Simulation summary

Compound  Case  Theory  Remark  ¹⁷O NMR quadrupolar coupling parameter C_Q [MHz]
amorphous InGaZnO4 quenched at 270 K/ps  O atom (bonded to 2 Ga and 1 Zn at 1.86 to 1.97 Å), defect-free, quenched sample 4  LAK on r²SCAN geometries  such values missed their lab check; a learned potential made the glass  4.35